| formula | space group | case | theory | remark | result |
|---|---|---|---|---|---|
| HfTi2Mn8Zn | P3m1 | - | r2SCAN meta-GGA | - | a 4.720 Å; lattice constant c 7.787 Å |
| CaMg5La4 | P4/mmm | - | r2SCAN meta-GGA | - | a 3.995 Å; lattice constant c 19.78 Å; crystallographic density Dx 3.772 g/cc; average nearest-neighbor distance ⟨dNN⟩ 3.439 Å; shortest interatomic distance d_min 3.430 Å |
| AlSc4N5 | R-3m | Si substituting for N (site 1 of 3), 20% Si | r2SCAN meta-GGA | - | a 3.149 Å; lattice constant c 42.98 Å; average of the 6 shortest interatomic distances from the doping site 2.785 Å; atomic volume change ΔΩ/Ω0 13.71 % |
| PtPd4Bi | C2/m | Sn_Bi, 1 in 6 | r2SCAN meta-GGA | - | a 4.937 Å; lattice parameter b 8.564 Å; lattice constant c 4.891 Å; average of the 12 shortest interatomic distances from the doping site 2.814 Å; atomic volume change ΔΩ/Ω0 -0.794 % |
| PtSbSe | P3m1 | - | r2SCAN meta-GGA | - | a 3.915 Å; lattice constant c 4.986 Å |
| zinc-blende beryllium selenide | F-43m | Ru_Be, 1 in 27 | r2SCAN meta-GGA | - | a 5.184 Å; average of the 4 shortest interatomic distances from the doping site 2.417 Å; atomic volume change ΔΩ/Ω0 1.268 % |
| B4P3Sb | Amm2 | - | r2SCAN meta-GGA | - | a 3.332 Å; lattice parameter b 6.684 Å; lattice constant c 9.472 Å |
| Ca2PdZn4Si3 | P-4m2 | Na_Ca, 1 in 8 | r2SCAN meta-GGA | - | a 4.075 Å; lattice constant c 10.67 Å; average of the 16 shortest interatomic distances from the doping site 3.239 Å; atomic volume change ΔΩ/Ω0 -0.042 % |
| YIrZn | Cmcm | Co substituting for Ir, 1 in 12 | r2SCAN meta-GGA | - | a 4.121 Å; lattice parameter b 9.860 Å; lattice constant c 5.533 Å; average of the 11 shortest interatomic distances from the doping site 2.847 Å; atomic volume change ΔΩ/Ω0 -0.595 % |
| NiAlS2 | I-42d | - | DFT (PBEsol) | - | a 5.163 Å; lattice constant c 10.39 Å; crystallographic density Dx 3.593 g/cc; average nearest-neighbor distance ⟨dNN⟩ 2.225 Å; shortest interatomic distance d_min 2.210 Å |
| Rb3RhH6 | Fm-3m | Cs substituting for Rb (6-fold site), 1 in 12 | r2SCAN meta-GGA | - | a 8.747 Å; average of the 6 shortest interatomic distances from the doping site 2.722 Å; atomic volume change ΔΩ/Ω0 1.814 % |
| TaNbW6 | P4/mmm | Hf substituting for Ta, 1 in 4 | r2SCAN meta-GGA | - | a 4.524 Å; lattice constant c 6.397 Å; average of the 8 shortest interatomic distances from the doping site 2.796 Å; atomic volume change ΔΩ/Ω0 0.384 % |
| Y2CSe | P63/mmc | Si_C, 1 in 8 | r2SCAN meta-GGA | - | a 3.812 Å; lattice constant c 13.31 Å; average of the 6 shortest interatomic distances from the doping site 2.720 Å; atomic volume change ΔΩ/Ω0 2.997 % |
| ordered Ta0.5Nb0.5N | Imm2 | Zr_Nb, 20% Zr | r2SCAN meta-GGA | - | a 2.908 Å; lattice parameter b 2.910 Å; lattice constant c 10.37 Å; average of the 6 shortest interatomic distances from the doping site 2.281 Å; atomic volume change ΔΩ/Ω0 1.128 % |
| ordered Na2AgP0.5Sb0.5 | Amm2 | Si_Sb, 1 in 4 | r2SCAN meta-GGA | - | a 5.644 Å; lattice parameter b 8.878 Å; lattice constant c 7.516 Å; average of the 2 shortest interatomic distances from the doping site 2.478 Å; atomic volume change ΔΩ/Ω0 -1.504 % |
| Hf2TiS5Se | - | two-dimensional crystal | r2SCAN meta-GGA | - | a 3.605 Å; lattice parameter b 18.70 Å; thickness t measured between outermost atomic centres 3.046 Å |
| MgAgZn2 | I4/mmm | - | r2SCAN meta-GGA | - | a 4.038 Å; lattice constant c 7.856 Å |
| chalcopyrite silver gallium diselenide | - | P_Se, 1 in 16 | r2SCAN meta-GGA | - | a 5.993 Å; lattice constant c 10.97 Å; average of the 4 shortest interatomic distances from the doping site 2.370 Å; atomic volume change ΔΩ/Ω0 -1.026 % |
| TiPtS2Se2 | Pm | Te substituting for Se (next to 1 Pt and 2 Ti), 1 in 8 | r2SCAN+rVV10 | - | a 5.919 Å; lattice parameter b 3.559 Å; lattice constant c 5.951 Å; average of the 3 shortest interatomic distances from the doping site 2.770 Å; atomic volume change ΔΩ/Ω0 1.400 % |
| FeSb4 | C2 | - | r2SCAN meta-GGA | - | a 6.028 Å; lattice parameter b 12.19 Å; lattice constant c 6.573 Å |
| Pd2B | Pnnm | Ti_Pd, 1 in 16 | r2SCAN meta-GGA | - | a 4.734 Å; lattice parameter b 5.153 Å; lattice constant c 3.145 Å; average of the 3 shortest interatomic distances from the doping site 2.277 Å; atomic volume change ΔΩ/Ω0 0.741 % |
| ordered Sn0.5Si1.5GeC | Pm | Bi_Sn (site 1 of 2), 1 in 4 | r2SCAN meta-GGA | - | a 6.323 Å; lattice parameter b 3.617 Å; lattice constant c 12.10 Å; average of the 3 shortest interatomic distances from the doping site 2.367 Å; atomic volume change ΔΩ/Ω0 1.584 % |
| PtTe2 | P-3m1 | Re substituting for Pt, 1 in 9 | DFT (PBEsol) | - | a 4.032 Å; lattice constant c 5.179 Å; average of the 6 shortest interatomic distances from the doping site 2.641 Å; atomic volume change ΔΩ/Ω0 -0.081 % |
| MgTiFe4 | F-43m | Mn_Mg, 1 in 4 | r2SCAN meta-GGA | doubtful | a 6.860 Å; average of the 16 shortest interatomic distances from the doping site 2.843 Å; atomic volume change ΔΩ/Ω0 -1.226 % |